Crystal; Case; Method; Remark; Core-level Ga 2p binding-energy shift (relative to its element's mean in the defect-free film) [eV]
amorphous form of InGaZnO4; "Ga atom (with a share of the trapped electrons; neighbours O at 1.89, 1.90 and 1.91 Å; nearest metal Zn at 2.56 Å; 1.7 Å from the defect) at an O vacancy (charge 0; the missing O was bonded to 1 In, 1 Ga and 1 Zn; nearest metals Ga at 1.7 Å, Zn at 1.8 Å, In at 2.4 Å, Zn at 3.2 Å and In at 3.4 Å)"; LAK ΔSCF on r2SCAN geometries; "not checked against measurements; a learned potential made the glass"; -0.97